DFT results

Task: estimate the r²SCAN result for the (110) surface of tetragonal ZrTiFe2 (space group P4/mmm) (slab thickness = 6.4 Å) (remark: doubtful).
Answer: magnetic moment 0.4 μB per atom

Task: estimate the r²SCAN result for tetragonal Cr4Fe5 (space group I4/mmm) (remark: doubtful: the run may have ended in a false, metastable or unconverged electronic or spin state).
Answer: magnetic moment 1.2 μB per atom

Q: What does GGA-PBEsol give for the (0001) surface of MgNi3 (space group P63/mmc) (8.2 Å film)?
A: The magnetic moment is 0.4 μB per atom.

Q: What does HSE give for CoCrAs2 (space group Pmn21)?
A: The magnetic moment is 0.9 μB per atom.

Q: What does GGA-PBEsol give for the (110) surface of tetragonal TiNi4Al5 (space group P4/mmm) (slab thickness = 4.0 Å)?
A: The magnetic moment is 0.1 μB per atom.

Task: estimate the HSE result for the (110) surface of tetragonal Co3Cu (space group P4/mmm) (slab thickness = 7.0 Å) (remark: doubtful: the cells may be in different spin or electronic states, so their differences needn't come from the stated change).
Answer: magnetic moment 1.5 μB per atom

Q: What does r²SCAN give for the (001) surface of tetragonal FeCu8 (space group I4/mmm) (slab thickness = 7.1 Å) (remark: not the ground state)?
A: The magnetic moment is 0.4 μB per atom.

Q: What does HSEsol give for the (11-20) surface of trigonal KCrOsO6 (space group P312) (slab thickness = 7.6 Å) (remark: not the ground state)?
A: The magnetic moment is 0.1 μB per atom.

Task: estimate the vdW-DF2 result for the (010) surface of triclinic Cu3Nb2O8 (space group P-1) (slab thickness = 14.4 Å) (remark: not the ground state).
Answer: magnetic moment 0.1 μB per atom

Task: estimate the HSE result for a (0001)-oriented film of Fe2Co2Ge (ca. 12 Å thick, in the ordered crystal's own setting).
Answer: magnetic moment 1.9 μB per atom

Task: estimate the r²SCAN result for the (001) surface of tetragonal CrRh2 (space group I4_1/amd) (slab thickness = 5.6 Å) (remark: doubtful).
Answer: magnetic moment 0.7 μB per atom

Task: estimate the BLYP result for the (100) surface of monoclinic Ir2Co (space group C2/m) (slab thickness = 14.0 Å).
Answer: magnetic moment 0.6 μB per atom